Q: What does PBE+rVV10L give for a phosphorus-on-germanium substitution (P_Ge) in GeSi5 (space group P-1) (site fraction 1/4) (remark: doubtful: it includes the strain energy of another functional's geometry)?
A: The energy of substitution is 0.16 eV.

Task: estimate the DFT-r2SCAN result for a carbon-on-nitrogen substitution (C_N) (site 2 of 2) in N3Sc2Y (space group C2/m) (site fraction 1/15) (remark: doubtful: it includes the strain energy of another functional's geometry).
Answer: energy of substitution 4.19 eV

Q: What does PW91 give for Sn substituting for In (site 1 of 5) in In5AlN6 (space group P3m1) (1 in 15) (remark: doubtful: it includes the strain energy of another functional's geometry)?
A: The energy of substitution is 0.15 eV.

Task: estimate the DFT-r2SCAN result for a boron-on-nitrogen substitution (B_N) (next to 6 Zr) in CHf2N3Zr2 (space group R3m) (site fraction 1/12).
Answer: energy of substitution 2.45 eV

Q: What does DFT-PBE give for a gallium-on-silicon substitution (Ga_Si) in CdH6Si (space group R-3) (site fraction 1/4) (remark: doubtful)?
A: The energy of substitution is 1.16 eV.

Task: estimate the DFT-PBEsol result for a titanium-on-zirconium substitution (Ti_Zr) in zirconium(IV) oxide (space group P42/nmc) (site fraction 1/8) (remark: doubtful).
Answer: energy of substitution 1.32 eV

Q: What does PET-MAD-S 1.6 (machine-learned potential) give for a hafnium-on-niobium substitution (Hf_Nb) (site 2 of 2) in C4Nb3Ta (space group P-6m2) (site fraction 1/12)?
A: The energy of substitution is -0.59 eV.

Q: What does PET-OMat-S (machine-learned potential) give for Li substituting for Ag in L12 AgAu3 (space group Pm-3m) (1 in 8)?
A: The energy of substitution is -1.30 eV.

Q: What does DFT-PBE give for a nitrogen-on-oxygen substitution (N_O) (site 1 of 8) in Al3InO8Zn2 (space group P1) (site fraction 1/16) (remark: doubtful: it includes the strain energy of another functional's geometry)?
A: The energy of substitution is 4.78 eV.

Q: What does DFT-PBEsol give for Bi substituting for Te in wurtzite ZnTe (space group P63mc) (1 in 18)?
A: The energy of substitution is 1.87 eV.

Q: What does PET-OMAD-S (machine-learned potential) give for P substituting for Ge (next to 1 Ge and 3 Si) in Ge3Si (space group R3m) (1 in 21)?
A: The energy of substitution is 0.26 eV.

Task: estimate the DFT-PBE result for a zirconium-on-vanadium substitution (Zr_V) in t-lanthanum orthovanadate (site fraction 1/6) (remark: doubtful).
Answer: energy of substitution 1.40 eV

Task: estimate the DFT (LDA) result for an iron-on-molybdenum substitution (Fe_Mo) in MoNbTe4 (space group P-6m2) (site fraction 1/4) (remark: doubtful: it includes the strain energy of another functional's geometry).
Answer: energy of substitution 1.58 eV

Task: estimate the r2SCAN+D3(BJ)-ATM result for an iodine-on-selenium substitution (I_Se) in β-indium(II) selenide (site fraction 1/16) (remark: doubtful).
Answer: energy of substitution 1.21 eV

Q: What does DFT-PBE give for Na substituting for Ca in C15 CaPt2 (space group Fd-3m) (1 in 8)?
A: The energy of substitution is 1.26 eV.

Q: What does DFT-r2SCAN give for a cobalt-on-rhodium substitution (Co_Rh) in Rh2Si2Y (space group I4/mmm) (site fraction 1/10)?
A: The energy of substitution is 1.15 eV.

Q: What does DFT-PBEsol give for a selenium-on-iodine substitution (Se_I) in Ca3I3P (space group I4132) (site fraction 1/12)?
A: The energy of substitution is 1.62 eV.

Task: estimate the PET-OMAD-S (machine-learned potential) result for a bismuth-on-selenium substitution (Bi_Se) (site 1 of 3) in Pb2S3Se3Sn4 (space group Pm) (site fraction 1/6).
Answer: energy of substitution 1.63 eV

Task: estimate the PET-MAD-S 1.6 (machine-learned potential) result for a mercury-on-antimony substitution (Hg_Sb) in GaGe2SbTe5 (space group P3m1) (site fraction 1/4) (remark: doubtful: it includes the strain energy of another functional's geometry).
Answer: energy of substitution 0.30 eV

Q: What does PET-MAD-S 1.6 (machine-learned potential) give for a beryllium-on-aluminum substitution (Be_Al) (site 2 of 3) in Al3As7Ga4 (space group Cm) (site fraction 1/6)?
A: The energy of substitution is 0.83 eV.

Q: What does MACE-MPA-0 (machine-learned potential) give for a gallium-on-aluminum substitution (Ga_Al) in α-aluminium trifluoride (space group R-3c) (site fraction 1/8)?
A: The energy of substitution is 3.75 eV.

Task: estimate the r2SCAN+rVV10 result for Te substituting for As (next to 2 Al and 2 Ga) in AlGaAs2 (space group I-4m2) (1 in 16) (remark: doubtful: it includes the strain energy of another functional's geometry).
Answer: energy of substitution 1.27 eV

Q: What does DFT-PBEsol give for an indium-on-cadmium substitution (In_Cd) in CdMg3O4 (space group Amm2) (site fraction 1/4)?
A: The energy of substitution is -0.28 eV.

Q: What does PET-OMAD-S (machine-learned potential) give for Sc substituting for Y in YRu3AlSi (space group P-6m2) (1 in 6)?
A: The energy of substitution is 0.60 eV.